compound & space group & functional & result \\
\hline
YbNiIr & Imma & r2SCAN & mean atoms-in-molecules (AIM) basin volume for Yb 14.2 Å³; mean atoms-in-molecules (AIM) basin volume for Ni 13.5 Å³; mean atoms-in-molecules (AIM) basin volume for Ir 20.5 Å³ \\
Li6O(PO4)Br & F-43m & r2SCAN & average partial charge on lithium by Bader partitioning 0.90 e; average partial charge on phosphorus by Bader partitioning 3.86 e; average partial charge on oxygen by Bader partitioning -1.67 e; average partial charge on bromine by Bader partitioning -0.89 e \\
Ni(PF$_6$)$_2$ & P$\bar{1}$ & r2SCAN+U+rVV10 & net spin moment 0.13 μB per atom \\
Ta$_5$MoMn$_4$ & P4/mmm & r2SCAN & calculated band gap including spin-orbit coupling 0.00 eV \\